When Li₂BiCo₃O₈ (R-3m, No. 166) is calculated with r²SCAN+U, the phonon mean free path at 50% cumulative lattice thermal conductivity at 300 K (BTE, r2SCAN+U) is 95.8 nm and the r2SCAN+U BTE mean phonon thermal conductivity at 300 K neglecting phonon-isotope scattering is 25.09 W/mK.